Computed values

polar orthorhombic (Pca21) HfO2 with Y on 6.25% of the cation sites and Nb on 6.25% of the cation sites, (001)-oriented film at -2% epitaxial strain, biaxial, one Hf28Y2Nb2O64 special quasirandom structure, uniform switching through the Pbcm phase, oxygen ions passing through the cation planes by DFT (PBEsol) (remark: not checked against measurements) => ferroelectric switching barrier 137.8 meV per formula unit, energy of the switched state relative to the initial state, with the dopant sites unchanged 0.7 meV per formula unit, c-axis spontaneous polarization, half the polarization change on switching 66.5 μC/cm²
polar orthorhombic (Pca21) HfO2 with Sr on 6.25% of the cation sites and Mo on 6.25% of the cation sites, zero external stress, one special quasi-random Hf28Sr2Mo2O64 cell, domain-wall-free switching with interchange of the spacer and polar layers by r2SCAN meta-GGA (remark: not checked against measurements) => ferroelectric switching barrier 27.9 meV per formula unit, energy of the switched state relative to the initial state, with the dopant sites unchanged -6.3 meV per formula unit, c-axis spontaneous polarization, half the polarization change on switching 49.4 μC/cm²
Ti-doped polar orthorhombic HfO2 (Pca2₁) with Ti on 12.5% of cation sites, (111) thin film, in-plane biaxial strain 0%, one Hf28Ti4O64 quasirandom supercell, homogeneous ferroelectric switching along the polar/spacer layer-exchange path by HSE06 on r2SCAN+rVV10 geometries (remark: not checked against measurements; may be too low, as this method's own top may lie elsewhere) => ferroelectric switching barrier 22.2 meV per formula unit
oxygen-deficient ferroelectric o-phase ZrO2 (Pca2_1), uncompensated, O-site vacancy fraction 1.56%, (001) orientation, -2% equibiaxial strain, Zr32O63 simulation cell, homogeneous switching through the tetragonal (T) phase by HSE06 on r2SCAN+rVV10 geometries (remark: not checked against measurements) => ferroelectric switching barrier 39.6 meV per formula unit
Ho-substituted polar orthorhombic HfO2 with Ho on 6.25% of cation sites and 1.56% of the O sites vacant to compensate it, zero stress, single Hf30Ho2O63 SQS, homogeneous polarization switching via the tetragonal phase by r2SCAN meta-GGA (remark: not checked against measurements; the tetragonal structure is distorted) => ferroelectric switching barrier 66.3 meV per formula unit, energy of the switched state relative to the initial state, with the dopant sites unchanged 17.2 meV per formula unit, c-axis spontaneous polarization, half the polarization change on switching 47.6 μC/cm²
Nd-substituted polar orthorhombic HfO2 with Nd on 6.25% of cation sites and 1.56% of the O sites vacant to compensate it, (001) thin film, in-plane biaxial strain 0%, one Hf30Nd2O63 quasirandom supercell, homogeneous ferroelectric switching along the polar/spacer layer-exchange path by HSE06 on r2SCAN+rVV10 geometries (remark: not checked against measurements) => ferroelectric switching barrier 41.0 meV per formula unit
polar orthorhombic (Pca21) ZrO2 with Ba on 3.12% of the cation sites and Nb on 6.25% of the cation sites, σ = 0, Zr29Nb2BaO64 SQS (one configuration), homogeneous P reversal through Pbcm, O anions traversing the metal planes by DFT (PBEsol) (remark: not checked against measurements) => ferroelectric switching barrier 114.8 meV per formula unit, energy of the switched state relative to the initial state, with the dopant sites unchanged -0.7 meV per formula unit, c-axis spontaneous polarization, half the polarization change on switching 65.9 μC/cm²
Co-doped wurtzite ZnO with Co on 4.17% of cation sites, unstressed, one Zn46Co2O48 SQS, +P to −P along the lowest unconstrained path located, 48 f.u. switched by DFT (PBEsol) (remark: not checked against measurements; a structure has almost no gap, so the k-mesh may be too coarse) => ferroelectric switching barrier 58.3 meV per formula unit
wurtzite-type Al0.67Sc0.33N with calcium substituted on 2.08% and titanium on 2.08% of the cation sites, unstressed, one Al30Sc16TiCaN48 SQS, +P to −P along the lowest unconstrained path located, 48 f.u. switched by r2SCAN meta-GGA (remark: not checked against measurements) => ferroelectric switching barrier 76.2 meV per formula unit
polar orthorhombic (Pca21) Hf0.5Zr0.5O2 with Y on 6.25% of the cation sites and Ta on 6.25% of the cation sites, (001) thin film, in-plane biaxial strain 0%, one Hf14Zr14Y2Ta2O64 quasirandom supercell, homogeneous ferroelectric switching along the polar/spacer layer-exchange path by r2SCAN meta-GGA (remark: not checked against measurements) => ferroelectric switching barrier 51.4 meV per formula unit, energy of the switched state relative to the initial state, with the dopant sites unchanged -2.6 meV per formula unit, c-axis spontaneous polarization, half the polarization change on switching 51.0 μC/cm²
polar orthorhombic (Pca21) Hf0.5Zr0.5O2 with Ga on 3.12% of the cation sites and P on 3.12% of the cation sites, stress-free, one quasi-random Hf15Zr15GaPO64 cell, uniform polarization reversal with the polar and spacer layers swapping roles by r2SCAN+rVV10 (remark: not checked against measurements; another path to the same state is lower) => ferroelectric switching barrier 73.4 meV per formula unit
polar orthorhombic (Pca21) Hf0.5Zr0.5O2 with Y on 12.5% of the cation sites and W on 6.25% of the cation sites, unstressed, one Hf13Zr13Y4W2O64 SQS, +P to −P along the lowest unconstrained path located, 32 f.u. switched by DFT (PBEsol) (remark: not checked against measurements) => ferroelectric switching barrier 19.3 meV per formula unit